Simulation summary

| compound | method | height h of Nb above the top atoms of the bare surface [Å] | off-centre displacement of the niobium atom [Å] | Nb–Si nearest-neighbour distance [Å] | Bader effective charge of Nb [e] | maximum host-atom displacement [Å] |
|---|---|---|---|---|---|---|
| single Nb-for-Mo substitution 1.1 Å under the terminating Si plane of tetragonal MoSi2(112) | rev-vdW-DF2 | -1.03 | 0.12 | 2.55 | 0.74 | 0.10 |